First-principles data

## MgO (space group Fm-3m), B on Mg's site next to B on Mg's site, charge +2, atom: B with 3 O at 1.38 to 1.41 Å and 3 Mg at 2.40 to 2.43 Å, part of the defect
HSE06 ΔSCF on r2SCAN geometries results
remark: such values missed their lab check, which had only other elements
B 1s core-level shift with respect to B_Mg in the +1 charge state: -0.01 eV

## bare Ru(0001) slab, B atom (bonded to 3 C, and to 3 Ru of the surface) of intact adsorbed BMe3, surface coverage 0.99 nm⁻²
RPBE ΔSCF on r2SCAN+rVV10 geometries results
remark: not checked against measurements
core-level B 1s binding-energy shift (relative to B bonded to 3 C in gaseous BMe3, after adding the adsorbate-free surface's work function): -2.29 eV

## hydroxylated wurtzite ZnO(0001), with 5.6 bridging OH per nm², B atom (in B2H6; bonded to 3 H, and to O of the surface) of reacted B2H6 (rearranged), coverage 0.92 per nm²
r2SCAN ΔSCF on r2SCAN+rVV10 geometries results
remark: not checked against measurements; the slab has an unscreened polarization field; other products may be lower
ΔBE(B 1s) vs. B bonded to 4 H and B in B₂H₆(g): -3.21 eV
initial-state contribution to the B 1s core-level shift relative to B bonded to 4 H and B in gas-phase B₂H₆: -1.17 eV
final-state contribution to the B 1s core-level shift relative to B bonded to 4 H and B in gas-phase B₂H₆: -2.04 eV

## Si₃N₄(101̄0) (β phase, NH₂: 4.5 nm⁻², NH: 4.5 nm⁻²), B atom (bonded to 3 Cl, and to N of the surface) of intact adsorbed BCl3, surface coverage 0.76 nm⁻²
PBEsol ΔSCF on r2SCAN+rVV10 geometries results
remark: not checked against measurements
B 1s core-level shift with respect to B bound to 3 Cl atoms in gaseous BCl₃: -2.86 eV

## clean (0001) surface of hexagonal La₂O₃, B atom (in B2H6; bonded to 3 H, and to O of the surface) of reacted B2H6 (rearranged), surface coverage 0.83 nm⁻²
r2SCAN ΔSCF on r2SCAN+rVV10 geometries results
remark: not checked against measurements; other products may be lower; a little less sure, as it converged slowly
ΔBE(B 1s) vs. B bonded to 4 H and B in B₂H₆(g): -2.29 eV
final-state contribution to the B 1s core-level shift relative to B bonded to 4 H and B in gas-phase B₂H₆: -1.88 eV